1. KAc2(IO6)(O2) [P2/m]: r2SCAN electron mass (along b) 0.49 m_e, electron mass (at 11° from [101]) 0.77 m_e, electron mass (at 18° from [10−1]) 1.9 m_e
2. C5H12Cl2N4OZn [P-1]: r2SCAN+rVV10 electron mass (at 10° from [011]) 2.4 m_e, electron mass (at 5° from a) 10 m_e, electron mass (at 14° from [01−1]) 14 m_e
3. V3SbO9 [Cc]: r2SCAN electron mass (along b) 1.5 m_e, electron mass (along a) 1.9 m_e, electron mass (normal to the ab plane) 3.4 m_e
4. Mg2FeO3 [P-1]: r2SCAN+U electron mass (at 7° from a) 1.5 m_e, electron mass (at 13° from [011]) 1.7 m_e, electron mass (at 10° from [01−1]) 2.4 m_e
5. Mg2PdF8 [C2/m]: r2SCAN electron mass (at 5° from a) 3.5 m_e, electron mass (along b) 6.2 m_e, electron mass (at 5° from the normal to the ab plane) 17 m_e
6. Ag3SeF [P2_1/c]: r2SCAN electron mass (along b) 0.19 m_e, electron mass (at 9° from a) 0.20 m_e, electron mass (at 9° from the normal to the ab plane) 1.5 m_e
7. Na3LuCl6 [R-3]: r2SCAN+rVV10 electron mass (in the ab plane) 3.7 m_e, electron mass (along c) 5.2 m_e
8. SrAg2SnSe2S2 [C2]: r2SCAN+rVV10 electron mass (at 3° from c) 0.20 m_e, electron mass (along b) 0.31 m_e, electron mass (at 3° from the normal to the bc plane) 0.45 m_e
9. ordered CuTe0.5S1.5 [Cc]: r2SCAN electron mass (at 7° from a) 0.63 m_e, electron mass (along b) 0.65 m_e, electron mass (at 7° from the normal to the ab plane) 0.83 m_e
10. Eu2BiVO6 [Cmc2_1]: r2SCAN electron mass (along c) 7.3 m_e, electron mass (along a) 16 m_e, electron mass (along b) 22 m_e
11. Bi2FeInO6 [R3]: r2SCAN+U electron mass (in the ab plane) 19 m_e, electron mass (along c) 11 m_e
12. Zr2Ni2AlSb [I-42d]: r2SCAN electron mass (in the ab plane) 0.68 m_e, electron mass (along c) 0.74 m_e
13. Ag2PtI6 [P-31m]: r2SCAN+rVV10 electron mass (in the ab plane) 2.6 m_e, electron mass (along c) 1.1 m_e
14. AuRuF6 [R-3]: r2SCAN electron mass (in the ab plane) 2.6 m_e, electron mass (along c) 2.2 m_e
15. MoAs2O7 [P2_1/c]: r2SCAN+U+rVV10 electron mass (along b) 1.0 m_e, electron mass (along a) 4.8 m_e
16. LiTlTmCl5 [C2/c]: r2SCAN+rVV10 electron mass (at 20° from a) 0.82 m_e, electron mass (at 20° from the normal to the ab plane) 1.6 m_e, electron mass (along b) 2.3 m_e
17. Cs2Gd4Cu4S9 [C2/m]: r2SCAN electron mass (along b) 0.39 m_e, electron mass (along a) 1.4 m_e
18. CuInGa4Se8 [P-42m]: r2SCAN+rVV10 electron mass (in the ab plane) 0.14 m_e, electron mass (along c) 0.16 m_e
19. C16H14N2O10 [P-1]: r2SCAN+rVV10 electron mass (at 6° from [110]) 1.3 m_e, electron mass (at 6° from [1−10]) 22 m_e
20. Ba3CdTa2O9 (barium cadmium tantalate) [P-3m1]: r2SCAN electron mass (in the ab plane) 0.98 m_e, electron mass (along c) 3.1 m_e
21. Ba2Bi2O7 [Imma]: r2SCAN electron mass (along c) 0.32 m_e, electron mass (along b) 0.33 m_e, electron mass (along a) 0.40 m_e
22. Ba4GaTaO8 [Cmmm]: r2SCAN electron mass (along a) 0.61 m_e, electron mass (along b) 0.72 m_e, electron mass (along c) 0.78 m_e
23. Bi6ZrO8(PO4)2 [C2]: r2SCAN electron mass (at 4° from the normal to the ab plane) 0.40 m_e, electron mass (along b) 0.42 m_e, electron mass (at 4° from a) 2.6 m_e
24. Na6Be8O11 [P-1]: r2SCAN electron mass (at 29° from [10−1]) 0.48 m_e, electron mass (at 4° from [101]) 0.64 m_e, electron mass (at 16° from the normal to the ac plane) 0.70 m_e